## AlFI–F bond-breaking step AlF$_2$I* → AlFI* + F* on Al-terminated D023-ZrAl$_3$(110)
rev-vdW-DF2 results
Al–F distance in the transition state, breaking bond: 3.14 Å
magnitude of the TS imaginary frequency with the slab atoms held fixed: 70 1/cm
net atomic Bader charges summed over the adsorbate in the transition state: -1.59 e
zero-point energy correction to the forward activation energy: -0.02 eV

## surface reaction Al(N(CH$_3$)$_2$)F(ads) → Al(N(CH$_3$)$_2$)(ads) + F(ads) on NiAl(100) with Al termination
rev-vdW-DF2 results
Al–F distance in the transition state, breaking bond: 3.33 Å
magnitude of the TS imaginary frequency with the slab atoms held fixed: 95 1/cm
zero-point energy correction to the forward activation energy: -0.02 eV